DFT results

At the r2SCAN+rVV10 level, the reaction O-H* + SiMe2(C2H4CF3)(NMe2) → O-SiMe2(C2H4CF3)* + HNMe2 (SiMe2(C2H4CF3)(NMe2) = (dimethylamino)dimethyl(3,3,3-trifluoropropyl)silane) on a-HfO2 (6.7 OH/nm²) (1.19 nm² surface unit cell) (remark: this method missed its lab check on barriers; a higher saddle may lie on the way; one patch of a glass that a learned potential made) shows a ΔE‡ (from the adsorbed state) of 0.95 eV and a transition-state energy referenced to the reactants at infinite separation of -0.41 eV.
At the r2SCAN+rVV10 level, the reaction O-H* + Ru(C6H6)(chd) → O-Ru(C6H6)(chd·H)* (Ru(C6H6)(chd) = (benzene)(1,3-cyclohexadiene)ruthenium) on β-Si3N4(0001) surface terminated with 6.0 OH nm⁻² and 6.0 NH nm⁻² (1.50 nm² surface unit cell) (remark: this method missed its lab check on barriers; a lower path may exist; the saddle may be that of another motion; the slab has a lower form) shows a ΔE‡ (from the adsorbed state) of 0.81 eV and a transition-state energy referenced to the reactants at infinite separation of 0.03 eV.